First-principles data

A (2 1 0) slab of tantalum silicide (Ta3Si) (P4_2/n) was studied in r²SCAN, where its work function φ equals 3.84 eV. The (0001) surface of Sc2VFe3 (P63/mmc) was studied in r²SCAN, where its work function φ equals 2.85 eV. A (10-11) slab of potassium titanium sulfide (KTiS2) (R-3m) was studied in r²SCAN, where its work function φ equals 2.28 eV. Within r²SCAN, the (201) surface of FeGa (P4/mmm) is found to have a work function φ of 4.27 eV. the (3 3 1) intermetallic MnFe2 surface (Fd-3m) was studied in r²SCAN, where its work function φ equals 3.95 eV. The (10-2) surface of V2Fe2C3 (C2/m) was studied in r²SCAN, where its work function φ equals 4.35 eV. Within r²SCAN, the (11-20) Cr2TeSe surface (P-6m2) is found to have a work function φ of 4.44 eV. A (1 0 0) slab of manganese iridium silicide (Mn3IrSi) (P2_13) was studied in r²SCAN, where its work function φ equals 4.09 eV. Within r²SCAN, a (1 0 2) slab of manganese cobalt germanide (MnCoGe4) (I4/m) is found to have a work function φ of 4.38 eV. the (11-23) intermetallic TaMn2Fe6 surface (R-3) was studied in r²SCAN, where its work function φ equals 4.03 eV. Within r²SCAN, the (1 0 3) intermetallic Co2Be surface (I4/mmm) is found to have a work function φ of 5.07 eV. Within r²SCAN, a (2 3 1) slab of tungsten silicide (W4Si) (I4/m) is found to have a work function φ of 4.50 eV. Within r²SCAN, the (2 2 1) intermetallic Ni2RhIn3 surface (Cmmm) (non-spin-polarized) is found to have a work function φ of 4.29 eV. the (1 0 0) intermetallic LuScVFe3 surface (P2_13) was studied in r²SCAN, where its work function φ equals 3.49 eV. the (1 1 0) NiFeSbAs surface (Pmn2_1) was studied in r²SCAN, where its work function φ equals 4.79 eV. A (3 0 1) slab of lithium calcium gold silicide (LiCa4AuSi2) (I4/mcm) was studied in r²SCAN, where its work function φ equals 2.73 eV. The (110) surface of Hf2MnIr (Fm-3m) (no spin) was studied in r²SCAN, where its work function φ equals 4.43 eV. the (10-10) intermetallic Nb4Mn6NiBe surface (P-3m1) (non-spin-polarized) was studied in GGA-PBEsol, where its work function φ equals 4.20 eV. the (11-22) intermetallic Sc2MnCo3 surface (P6_3/mmc) was studied in r2SCAN+rVV10, where its work function φ equals 3.76 eV. Within r²SCAN, a (0 4 1) slab of iron silicide (Fe5Si3) (Pbam) is found to have a work function φ of 4.64 eV. The (21-1) surface of Sc2NiCu (P21/m) (no spin) was studied in r²SCAN, where its work function φ equals 3.37 eV. A (1 1 0) slab of niobium selenide (NbSe4) (P4/mcc) was studied in r²SCAN, where its work function φ equals 4.20 eV. A (0 1 0) slab of scandium nickel phosphide (ScNi4P2) (Cmmm) (non-spin-polarized) was studied in r²SCAN, where its work function φ equals 3.13 eV. Within r²SCAN, the (311) surface of Sc2Ir5SnB2 (P4/mbm) is found to have a work function φ of 4.59 eV. A (1 0 0) slab of manganese platinum aluminum silicide (Mn2Pt2AlSi) (P2_1/m) was studied in r²SCAN, where its work function φ equals 3.88 eV. A (1 1 0) slab of barium arsenide (Ba2As) (I4/mmm) was studied in r2SCAN+rVV10, where its work function φ equals 2.11 eV. A (0 1 1) slab of zirconium cobalt gallium silicide (Zr3Co3GaSi2) (Pnma) was studied in r²SCAN, where its work function φ equals 4.12 eV. the (20-21) intermetallic TiV2Co9 surface (P-3m1) was studied in r²SCAN, where its work function φ equals 4.93 eV. Within r²SCAN, the (11-24) NiAs-type CrTe surface is found to have a work function φ of 4.28 eV. The (201) surface of paramontroseite VO2 (Pnma) was studied in r²SCAN, where its work function φ equals 5.80 eV. As measured, VO2 (P21/c) has a work function of 4.81 eV. Within r²SCAN, the (10-17) surface of LaCoSi2 (R-3m) (no spin) is found to have a work function φ of 3.40 eV. the (01-12) intermetallic PtGaAl surface (R-3m) was studied in r²SCAN, where its work function φ equals 4.25 eV.